Computed values

Ti4TaAl3 in P4/mmm by DFT-r2SCAN => absorptive part of the interband relative permittivity at 0.5 eV 79, absorptive part of the interband relative permittivity at 0.75 eV 49, absorptive part of the interband relative permittivity at 1 eV 51, absorptive part of the interband relative permittivity at 1.25 eV 45, absorptive part of the interband relative permittivity at 1.5 eV 30, absorptive part of the interband relative permittivity at 2 eV 23